Calculated properties

Within r2SCAN, a Li interstitial neighboring a substitutional Si atom in germanium (at the measured lattice, charge +1, atom: Ge with 3 Ge at 2.44 to 2.50 Å, 1 Si at 2.45 Å and 1 Li at 2.53 Å, 2.4 Å from the defect) is found to have a ground-state Bader charge of Ge of -0.21 e and a defect-induced change in the Bader charge on germanium of -0.21 e.